With r2SCAN+rVV10, we obtain for ZnAu<sub>2</sub>F<sub>8</sub> (space group C2/m) a mean Bader charge (Zn) of 1.56 e, a mean Bader charge (Au) of 1.58 e and a mean Bader charge (F) of -0.59 e.